Decohesion at a (100) layer of tin atoms substituting for molybdenum in cubic Mo (molybdenum) (Im-3m, No. 229) (2.52 Sn per nm² or 1 per 4 primitive cells of the plane, neutral cell, cut between atomic planes 1.58 Å apart) was studied in RPBE on rescaled r2SCAN geometries (remark: not checked against measurements; may be of another magnetic state), where its change in the rigid work of separation per Sn atom (from the pure crystal's) equals -2.66 eV, its peak traction (in rigid separation, estimated at r2SCAN's peak opening) equals 32.1 GPa and its relative change in the peak traction (from the pure crystal's, estimated at r2SCAN's peak opening) equals -13.7 %.